{"compound": "a free-standing (112) film of 8 cation layers cut from tetragonal (P42/nmc) HfO2", "system": "indexed on a 3.6 × 3.6 × 5.2 Å cell, with 1 × (O replaced by 2 F) on each face per 36 Å² cell", "method": "r2SCAN+rVV10", "remark": "not checked against measurements; the bare film is only metastable; it may have no barrier to the lower form; only metastable", "ΔE per O → 2 F exchange vs. the bare slab (HF in, H2O out, negative if favorable) [eV]": -3.507, "ΔIP vs. bare film (bulk VBM reference, mean of both surfaces) [eV]": 2.86}
{"compound": "Pca2_1 Hf0.5Zr0.5O2 (001) slab in vacuum (6 cation layers)", "system": "polarization along c, Hf and Zr on alternating planes, (1×2) surface cell of 53 Å² with 3 OH⁻ bound to the positive side and 3 H⁺ to the negative side", "method": "r2SCAN on r2SCAN+rVV10 geometries", "remark": "not checked against measurements; includes the effect of the field from its faces' net charge; rough, as the bare film leaves this phase", "E_ads per charge pair put on the faces of the bare film by taking up H2O (negative if favourable) [eV]": -1.462}